DFT results

- trigonal CoNi3Cu2Sn6 intermetallic [P-3m1, No. 164]: SevenNet-l3i5 (machine-learned potential) formation energy -0.14 eV per atom
- AlNbC2 [P63mc]: GGA-PBEsol formation energy 0.08 eV per atom
- CdAs [Fm-3m]: GGA-PBE formation energy 0.12 eV per atom
- filled skutterudite CaFe4Sb12: SevenNet-0 (machine-learned potential) formation energy -0.21 eV per atom
- SbBP2 [R3m]: PET-OMat-S (machine-learned potential) formation energy 0.21 eV per atom
- trigonal NbW2CN2 [P3m1, No. 156]: PET-OMat-S (machine-learned potential) formation energy -0.47 eV per atom
- tetragonal FePtGa2 intermetallic [P4/mmm, No. 123]: GGA-PBE (remark: doubtful: it includes the strain energy of another functional's geometry) formation energy -0.28 eV per atom
- Ta2WCo9 [R3m]: PET-OMat-S (machine-learned potential) formation energy -0.20 eV per atom
- orthorhombic TiSi3O8 [Cmmm, No. 65]: GGA-PBE (remark: doubtful: it includes the strain energy of another functional's geometry) formation energy -2.58 eV per atom
- trigonal MoNbCN [P3m1, No. 156]: GGA-PBEsol formation energy -0.71 eV per atom
- monoclinic ordered Zr0.25Ti0.75Si [Pm, No. 6]: optB86b-vdW (remark: doubtful: it includes the strain energy of another functional's geometry) formation energy -0.80 eV per atom
- triclinic ordered Sn0.5Ge0.25Si0.25O2 [P1, No. 1]: SevenNet-l3i5 (machine-learned potential) formation energy -1.79 eV per atom
- tetragonal FeCoNi intermetallic [I4mm, No. 107]: r²SCAN formation energy -0.04 eV per atom
- monoclinic ordered NbAs0.25P0.75 [C2, No. 5]: PET-OMAD-S (machine-learned potential) formation energy -1.00 eV per atom
- cubic cesium lanthanum bromide (Cs3LaBr6) [Fm-3m, No. 225]: GGA-PBEsol formation energy -1.96 eV per atom
- rhombohedral MoNi intermetallic [R-3m, No. 166]: r²SCAN (remark: doubtful: it includes the strain energy of another functional's geometry) formation energy 0.27 eV per atom
- tetragonal copper aluminum oxide (CuAlO2) [P4mm, No. 99]: LDA (remark: doubtful: it includes the strain energy of another functional's geometry) formation energy -1.61 eV per atom
- cubic BaBiO3 [Fm-3m]: GGA-PBEsol formation energy -1.87 eV per atom
- orthorhombic lithium tantalum oxide (LiTaO3) [Cmcm, No. 63]: LDA (remark: doubtful: it includes the strain energy of another functional's geometry) formation energy -2.79 eV per atom [expt.: LiTaO3 (hexagonal, R3c): formation enthalpy -1419.2 kJ/mol, or -2.9418 eV/atom (298 K)]
- rhombohedral ordered Mg0.5Hg0.5S [R3m, No. 160]: r²SCAN formation energy -0.91 eV per atom
- CdZnW2O8 [P2]: GGA-PBEsol formation energy -1.93 eV per atom
- BaSrTi2O6 [P4/mmm]: GGA-PBE formation energy -3.12 eV per atom
- cubic Lu2Ge2O7: GGA-PBEsol formation energy -2.68 eV per atom
- SnGeSi4 [P3m1]: r²SCAN formation energy 0.11 eV per atom
- tetragonal barium iron phosphide (BaFe2P2) [I4/mmm, No. 139]: SevenNet-0 (machine-learned potential) formation energy -0.89 eV per atom
- trigonal ordered Hg0.5Zn0.5S [P3m1, No. 156]: optB88-vdW (remark: doubtful: it includes the strain energy of another functional's geometry) formation energy -0.53 eV per atom
- orthorhombic ordered PbZr0.5Ti0.5O3 [Pmm2, No. 25]: WC (remark: doubtful: it includes the strain energy of another functional's geometry) formation energy -2.54 eV per atom
- trigonal scandium aluminum nitride (Sc2AlN3) [P-3m1, No. 164]: GGA-PBE formation energy -1.62 eV per atom
- monoclinic titanium tungsten oxide (TiWO5) [Pm, No. 6]: GGA-PBEsol formation energy -2.47 eV per atom
- rhombohedral Cd2HfGeO6 [R3, No. 146]: GGA-PBEsol formation energy -2.01 eV per atom
- monoclinic ordered CdS0.5Se0.5 [Cm, No. 8], ordered, space group Cm, 50% unlike pairs: LDA formation energy -0.61 eV per atom
- rhombohedral ordered Cd0.75Zn0.25S0.375Se0.625 [R3m, No. 160]: PET-OMAD-S (machine-learned potential) formation energy -0.47 eV per atom